## amorphous SiO2 with 4.1 OH per nm², etch step (*O)3SiF + HBr(g) → (*O)2SiBrF + *OH (HBr breaking the Si-O back bond), at the Si that starts bonded to F at 1.58, O at 1.60, O at 1.61 and O at 1.63 Å, whose 1.63 Å bond breaks, 1.45 nm² cell
HSE06-D3(BJ)//r2SCAN+rVV10 with a CCSD(T) cluster correction results
remark: not checked against measurements; one patch of a glass that a learned potential made; one site of one small amorphous model; the reference surface relaxed to a lower form; the surface is metastable, as it has a lower form
pre-reaction adsorption energy (negative = favorable): -0.32 eV
energy of the product state with respect to the non-interacting reactants: -0.53 eV